First-principles data

## cubic AlSc (space group #221), Ta diffusion via vacancies, Al-substitutional, in a pair with V_Al, rich limits at Δμ$_{i}$ = 0 or zero vacancy formation energy, whichever is reached first, without other compounds
r²SCAN results
remark: this method missed its lab check; the whole cell distorts, so it may depend on the cell's size; an upper bound; diffusion in real samples may be far faster
Sc-rich activation energy for diffusion via equilibrium vacancies: 3.50 eV
Al-rich activation energy for diffusion via equilibrium vacancies: 4.49 eV

## hexagonal NTa (space group #189), Y diffusion via vacancies, Ta-substitutional, in a pair with V_Ta, rich limits at Δμ$_{i}$ = 0 or zero vacancy formation energy, whichever is reached first, without other compounds
r²SCAN results
remark: this method missed its lab check; may not be converged with the cell's size; diffusion in real samples may be far faster
Ta-rich activation energy for diffusion via equilibrium vacancies: 6.73 eV
N-rich activation energy for diffusion via equilibrium vacancies: 4.03 eV